{"formula": "SrMnAs₂", "sg": "Imm2, orthorhombic", "xc": "r²SCAN", "magnetic moment per atom [Bohr magnetons per atom]": 0.0}
{"formula": "EuZnSn", "sg": "Imm2", "xc": "r²SCAN+rVV10", "formation energy [eV/atom]": -0.6}